Calculated properties

formula & space group & method & result & lab value \\
\hline
CsCu3O2 & P-3m1 & r2SCAN+rVV10 & crystal density 4.88 g/cm3; signed distance to the hull of all other phases (positive above) 3 meV per atom; cohesive energy per atom 3.96 eV atom⁻¹ & - \\
LiPt$_{2}$Be & No. 166 & r2SCAN meta-GGA & crystal density 14.39 g/cm3; signed distance to the hull of all other phases (positive above) 27 meV per atom; cohesive energy per atom 4.90 eV atom⁻¹; N(E$_{F}$) 0.23 per eV per atom & - \\
KNaTl & No. 63 & r2SCAN meta-GGA & crystal density 4.11 g/cm3; cohesive energy per atom 1.41 eV atom⁻¹; N(E$_{F}$) 0.564 per eV per atom & - \\
CsWO$_{2}$F$_{3}$ & No. 74 & r2SCAN meta-GGA & crystal density 5.19 g/cm3; signed distance to the hull of all other phases (positive above) -25 meV per atom; cohesive energy per atom 5.24 eV atom⁻¹ & - \\
CaI$_{2}$ & No. 227 & r2SCAN+rVV10 & crystal density 3.98 g/cm3; signed distance to the hull of all other phases (positive above) -700 meV per atom; cohesive energy per atom 3.55 eV atom⁻¹ & CaI2 (P-3m1): cohesive energy 224.7 kcal/mol; CaI2 (hexagonal, P-3m1): density 3.96 g/cm³ \\
monoclinic GeAs & - & r2SCAN+rVV10 & crystal density 5.19 g/cm3; signed distance to the hull of all other phases (positive above) -12 meV per atom; cohesive energy per atom 3.62 eV atom⁻¹ & density 5.37 g/cm³ (SiAs type, directly measured density) \\
Ag$_{4}$TeSe$_{3}$S$_{4}$ & No. 1 & DFT (PBEsol) & crystal density 5.65 g/cm3 & - \\
MgCoGe & No. 129 & r2SCAN+rVV10 & crystal density 5.74 g/cm3; signed distance to the hull of all other phases (positive above) 2 meV per atom; cohesive energy per atom 3.84 eV atom⁻¹; N(E$_{F}$) 0.41 per eV per atom & - \\
TiOI & No. 59 & rev-vdW-DF2 & crystal density 5.10 g/cm3; signed distance to the hull of all other phases (positive above) 70 meV per atom; N(E$_{F}$) 0.44 per eV per atom & - \\
LiRh & No. 187 & r2SCAN meta-GGA & crystal density 6.95 g/cm3; cohesive energy per atom 3.68 eV atom⁻¹; N(E$_{F}$) 0.54 per eV per atom & - \\
CsRb$_{2}$Ag$_{3}$Sb$_{2}$ & No. 160 & r2SCAN+rVV10 & crystal density 5.28 g/cm3; cohesive energy per atom 2.58 eV atom⁻¹ & - \\
Li$_{2}$MgSnSe$_{4}$ & No. 121 & r2SCAN+rVV10 & crystal density 3.90 g/cm3; signed distance to the hull of all other phases (positive above) -5 meV per atom; cohesive energy per atom 3.49 eV atom⁻¹ & Li2MgSnSe4 (orthorhombic): density 3.867 g/cm³ (calculated from X-ray cell) \\